We ran r²SCAN on B4Cr2Sc (#71) and found that its volume is 9.4 Å³ per atom.